Ac$_3$LaCs$_4$Te$_8$ [R$\bar{3}$m, No. 166] by r2SCAN+rVV10 -> n(Ac 5f) per atom summed over filled states 0.4, occupied Ac 5f band center relative to the valence band maximum -1.82 eV, n(Te 5s) per atom summed over filled states 1.7, occupied Te 5s band center relative to the valence band maximum -9.53 eV, n(Te 5p) per atom summed over filled states 4.8, occupied Te 5p band center relative to the valence band maximum -1.02 eV
LaTlNa$_2$I$_6$ [R3, No. 146] by r2SCAN+rVV10 -> n(I 5p) per atom summed over filled states 5.4, occupied I 5p band center relative to the valence band maximum -1.37 eV